First-principles data

## ordered In0.8Al0.2P (space group Imm2)
DFT-PBE results
longest distance from P to its first shell of neighbours: 2.583 Å

## TaWMo4P6 (space group Pmm2), (010) plane strained biaxially by +1.6%
DFT-PBEsol results
longest distance from P to its first shell of neighbours: 2.502 Å
strain normal to the (010) plane: -1.038 %

## In5N2P3 (space group Imm2), -1.5% uniaxial strain along [100]
DFT-PBEsol results
longest distance from P to its first shell of neighbours: 2.552 Å
mean transverse strain: 0.425 %

## Sr2Zr2P3Cl3 (space group Amm2), at p = 0.5 GPa
DFT-PBE results
longest distance from P to its first shell of neighbours: 2.565 Å
change in volume: -1.954 %

## Ga2Al2PAs3 (space group Cm), uniaxial strain ε = +2% along [100]
DFT-PBEsol results
longest distance from P to its first shell of neighbours: 2.397 Å
mean transverse strain: -0.412 %

## ordered Ta0.5Nb0.5P (space group Pc), (001) plane strained biaxially by -3%
DFT-PBEsol results
longest distance from P to its first shell of neighbours: 2.500 Å
strain normal to the (001) plane: 2.990 %

## Ga2AlPAs2 (space group Imm2), uniaxial strain ε = +1.2% along [001]
DFT-PBE results
longest distance from P to its first shell of neighbours: 2.408 Å
mean transverse strain: -0.358 %

## monoclinic caesium dihydrogen phosphate (space group P21/m), uniaxial strain ε = -3% along [001]
DFT-r2SCAN results
longest distance from P to its first shell of neighbours: 1.580 Å
mean transverse strain: 0.898 %